With LAK on r2SCAN geometries, we obtain for an O atom (bonded to 2 In and 2 Ga; 2.57 Å from the defect) at an O vacancy holding one H (charge +1; as H on metal; the missing O was bonded to 2 In and 1 Ga; nearest metals Ga at 1.8 Å, In at 2.2 Å, In at 2.3 Å, In at 3.6 Å and Ga at 3.7 Å) in amorphous In-Ga-Zn oxide (In:Ga:Zn = 3:2:1) (remark: such values missed their lab check; a learned potential made the glass) a ¹⁷O QCC (C_Q) of 0.97 MHz.
With HSE06 on r2SCAN geometries, we obtain for an O atom (bonded to 1 Ga and 2 Zn at 1.78 to 2.31 Å) in amorphous In-Ga-Zn oxide (In:Ga:Zn = 1:3:6) (defect-free, quenched sample 6) (remark: such values missed their lab check; a learned potential made the glass; the sign means little, as η is near 1) a ¹⁷O QCC (C_Q) of 4.52 MHz.
Calculations on an O atom (bonded to 1 In and 2 Ga at 1.81 to 2.11 Å) in amorphous In-Ga mixed oxide with a molar In-to-Ga ratio of 1:2 (quenched sample no. 6, free of defects) with r2SCAN (remark: such values missed their lab check; a learned potential made the glass) yield a ¹⁷O QCC (C_Q) of 5.58 MHz and a η_Q of 0.54.
Calculations on an O atom (bonded to 4 Zn at 1.91 to 2.04 Å) in amorphous Ga-Zn mixed oxide with a molar Ga-to-Zn ratio of 1:5 (quenched sample no. 4, free of defects) with r2SCAN (remark: such values missed their lab check; a learned potential made the glass) yield a ¹⁷O QCC (C_Q) of -2.80 MHz and a η_Q of 0.67.
Calculations on an O atom (bonded to 1 Ga and 2 Zn; 3.40 Å from the defect) (the higher in coupling of 2 such) at an O vacancy holding one H (charge -1; as H on metal; the missing O was bonded to 1 Ga and 3 Zn; nearest metals Zn at 1.7 Å, Ga at 1.7 Å, Zn at 1.8 Å, Zn at 2.1 Å and Zn at 3.7 Å) in amorphous Ga-Zn oxide (Ga:Zn = 1:1) with LAK on r2SCAN geometries (remark: such values missed their lab check; a learned potential made the glass; it may ionize in a larger cell; metals trap two of the electrons) yield a ¹⁷O QCC (C_Q) of 4.63 MHz.
With r2SCAN, we obtain for an O atom (bonded to 1 In, 1 Ga and 1 Zn; 2.82 Å from the defect) at interstitial H (charge +1; as a hydroxyl; nearest metals Zn at 2.4 Å, Zn at 2.4 Å, In at 2.5 Å, In at 2.6 Å and Ga at 2.7 Å) in a-InGaZnO (In:Ga:Zn = 2:1:2) (remark: such values missed their lab check; a learned potential made the glass) a ¹⁷O QCC (C_Q) of 4.90 MHz and a η_Q of 0.46.
Calculations on an O atom (bonded to 2 In and 1 Ga; 3.47 Å from the defect) at interstitial H (charge -1; as a hydroxyl; nearest metals Ga at 2.3 Å, In at 2.6 Å, In at 2.7 Å, Ga at 2.7 Å and Ga at 2.7 Å) in amorphous In-Ga oxide (In:Ga = 1:1) with HSE06 on r2SCAN geometries (remark: such values missed their lab check; a learned potential made the glass; metals trap two of the electrons, and in HSE06 such forms are almost never as stable as charge +1; includes a lasting rearrangement of the glass) yield a ¹⁷O QCC (C_Q) of 3.02 MHz.
With r2SCAN, we obtain for an O atom (bonded to 3 Ga and 1 Zn; 2.96 Å from the defect) at an O vacancy with one H 2.0 Å away (charge -1; as H on metal; the missing O was bonded to 2 Ga and 2 Zn; the metals nearest to the vacant site are Ga at 1.5 Å, Zn at 1.6 Å, Ga at 2.0 Å, Zn at 2.7 Å and Zn at 2.8 Å) in amorphous Ga-Zn mixed oxide with a molar Ga-to-Zn ratio of 2:1 (remark: such values missed their lab check; a learned potential made the glass; metals trap two of the electrons) a ¹⁷O QCC (C_Q) of -2.01 MHz and a η_Q of 0.88.
Calculations on an O atom (bonded to 4 In at 2.12 to 2.38 Å) in amorphous In-Zn mixed oxide with a molar In-to-Zn ratio of 2:1 (quenched sample no. 5, free of defects) with HSE06 on r2SCAN geometries (remark: such values missed their lab check; a learned potential made the glass) yield a ¹⁷O QCC (C_Q) of 2.79 MHz.
Calculations on an O atom (bonded to 3 In and 1 Zn; 3.17 Å from the defect) at interstitial H (charge -1; as a hydroxyl; nearest metals In at 2.3 Å, Zn at 2.4 Å, In at 2.5 Å, In at 2.7 Å and In at 2.9 Å) in amorphous In-Ga-Zn oxide (In:Ga:Zn = 10:1:1) with LAK on r2SCAN geometries (remark: such values missed their lab check; a learned potential made the glass; it may ionize in a larger cell; metals trap two of the electrons, and in HSE06 such forms are almost never as stable as charge +1; includes a lasting rearrangement of the glass) yield a ¹⁷O QCC (C_Q) of 3.01 MHz.
With r2SCAN, we obtain for an O atom (bonded to 4 In; 3.37 Å from the defect) at an O vacancy (charge +2; the missing O was bonded to 2 In and 1 Ga; nearest metals Ga at 2.0 Å, In at 2.3 Å, In at 2.6 Å, Ga at 2.9 Å and Ga at 3.7 Å) in amorphous In-Ga mixed oxide with a molar In-to-Ga ratio of 2:1 (remark: such values missed their lab check; a learned potential made the glass) a ¹⁷O QCC (C_Q) of -2.62 MHz and a η_Q of 0.85.
Calculations on an O atom (bonded to 3 Ga; 2.98 Å from the defect) at an O vacancy (charge +2; the missing O was bonded to 2 Ga; nearest metals Ga at 2.7 Å, Ga at 2.7 Å, Ga at 2.9 Å, Ga at 2.9 Å and Ga at 3.4 Å) in amorphous In-Ga mixed oxide with a molar In-to-Ga ratio of 1:5 with HSE06 on r2SCAN geometries (remark: such values missed their lab check; a learned potential made the glass; includes a lasting rearrangement of the glass) yield a ¹⁷O QCC (C_Q) of 5.94 MHz.